Crystal	Symmetry	System	Method	Remark	Result
AgSn2Te4	R-3m	-	r²SCAN+rVV10	-	average volume per atom 29.5 Å³/atom
Dy2O3	Ia-3	interstitial Ru	HSE06	further charges may be stable; 4f levels left out	E(0/+1) - E_VBM 4.40 eV; E_CBM - E(0/+1) 1.09 eV; E(−2/0) - E_VBM 4.70 eV; E_CBM - E(−2/0) 0.79 eV
La2Zn17	R-3m	(10-11) surface, ending in half a plane of Zn over LaZn2	r²SCAN	-	mean of the two principal surface stresses (tension positive) 0.6 N/m
Sn2(BF4)F3(001)	No. 62	Sn termination above F, from the bulk band edges	HSE06	-	electron affinity 1.77 eV
weberite-type Ag2MgInF7	-	neutral Mg vacancy, Mg-rich	r²SCAN	-	unrelaxed formation energy E_f 12.54 eV
In2IrO6	P42/mnm	(101) surface, ending in InO over O	r²SCAN	-	magnetic moment within the atomic spheres of the uppermost Ir atoms 0.33 μ_B
monoclinic gallium oxide	-	Li substitutional on Ga complexed with a Cl substitutional on O	HSE06	the host may rearrange around Cl_O–Li_Ga(+2)	total magnetisation (charge state +2) 1 μ_B
Ca2AgBiS4	No. 42	S vacancy, 8d site (0.24, 0, 0.71), growth conditions most favorable to the defect	r²SCAN with HSE06 band edges	further charges may be stable	formation energy E_f of the defect with charge +2 for a Fermi level at the top of the valence band 0.59 eV; formation energy E_f of the defect with charge +1 for a Fermi level at the top of the valence band 1.20 eV; formation energy E_f of the defect with charge 0 for a Fermi level at the top of the valence band 1.75 eV
LiBO2	I-42d	interstitial H, in the growth that favours it most	r²SCAN with HSE06 band edges	-	formation energy E_f of the defect with charge +1 for a Fermi level at the top of the valence band -1.42 eV; formation energy E_f of the defect with charge 0 for a Fermi level at the top of the valence band 4.64 eV; formation energy E_f of the defect with charge -1 for a Fermi level at the top of the valence band 8.86 eV
akimotoite (magnesium metasilicate)	No. 148	(0001) surface plane, Mg termination above 3 O, from the bulk band edges	r²SCAN	-	electron affinity -1.86 eV
monoclinic zirconia	No. 14	F substitutional on O complexed with a C substitutional on O	r²SCAN	C_O–F_O(+7) may not be converged	metastable E(+6/+7) - E_VBM 2.13 eV
zinc-blende AlP	F-43m	P vacancy, in the growth that favours it most	r²SCAN with HSE06 band edges	-	formation energy E_f of the defect with charge +3 for a Fermi level at the top of the valence band 0.56 eV; formation energy E_f of the defect with charge +2 for a Fermi level at the top of the valence band 1.01 eV; formation energy E_f of the defect with charge +1 for a Fermi level at the top of the valence band 1.46 eV; formation energy E_f of the defect with charge 0 for a Fermi level at the top of the valence band 3.26 eV; formation energy E_f of the defect with charge -1 for a Fermi level at the top of the valence band 5.19 eV; formation energy E_f of the defect with charge -2 for a Fermi level at the top of the valence band 8.02 eV